Simulation summary

* tetragonal ordered Mg0.25Hg0.5Zn0.25Se [#121]: PBEsol relative energy vs. Pmm2 ordering 1.802 meV per atom
* orthorhombic Pb2ZrSnO6 [#38]: LDA relative energy vs. Pmm2 ordering -12.14 meV per atom
* PbHg2ZnTe4 [Aem2]: PBEsol relative energy vs. Pmm2 ordering 13.94 meV per atom
* Mo2S3Se [P21/m]: rev-vdW-DF2 relative energy vs. Pmm2 ordering -0.603 meV per atom
* monoclinic ordered WS1.5Se0.5 [#11]: PBE+D3(BJ) relative energy vs. Pmm2 ordering -0.276 meV per atom